| formula | symmetry | system | method | remark | total energy with respect to the P3-ordered phase [meV/atom] |
|---|---|---|---|---|---|
| ordered Ge₀.₂₅Si₀.₇₅O₂ | P312 | P312 atomic arrangement with 38% mixed pairs | DFT-LDA | doubtful: it includes the strain energy of another functional's geometry | -0.496 |